Computed values

Na3Ca3InP4 (space group P63mc), neutral P vacancy (4-fold site), 44-atom cell; r2SCAN; mean radial displacement of the defect's first coordination shell (positive outward) -0.108 Å; max. displacement of host atoms 0.695 Å
Rh2PdSb (space group I4/mmm), neutral Rh vacancy, 32-atom cell; r2SCAN; mean radial displacement of the defect's first coordination shell (positive outward) -0.064 Å; max. displacement of host atoms 0.255 Å
Al2B2P3Sb (space group R3m), neutral Sb-on-P antisite (site 3 of 3), 32-atom cell; r2SCAN; mean radial displacement of the defect's first coordination shell (positive outward) 0.240 Å; max. displacement of host atoms 0.240 Å
InAu$_{2}$Bi (space group Pmmn, #59), neutral Au-on-Bi antisite (AuBi), 32-site supercell; r2SCAN; mean radial displacement of the defect's first coordination shell (positive outward) -0.121 Å; max. displacement of host atoms 0.130 Å
VCuGa$_{2}$ (space group P4/mmm, #123), neutral vanadium-on-Cu antisite, 32-site supercell; r2SCAN; mean radial displacement of the defect's first coordination shell (positive outward) -0.008 Å; max. displacement of host atoms 0.053 Å
ordered Ba$_{0.5}$Ca$_{0.5}$GaSi (space group P6$_{3}$/mmc, #194), neutral Ca vacancy (VCa), 36-site supercell; r2SCAN; mean radial displacement of the defect's first coordination shell (positive outward) -0.135 Å; max. displacement of host atoms 0.321 Å
Sc$_{2}$FeAu (space group P4/mmm, #123), neutral Sc-on-Fe antisite (ScFe), 32-site supercell; r2SCAN; mean radial displacement of the defect's first coordination shell (positive outward) 0.155 Å; max. displacement of host atoms 0.159 Å
Na$_{3}$FeF$_{6}$ (space group P2$_{1}$/c, #14), neutral Fe vacancy (VFe), 40-site supercell; r2SCAN; mean radial displacement of the defect's first coordination shell (positive outward) 0.259 Å; max. displacement of host atoms 1.166 Å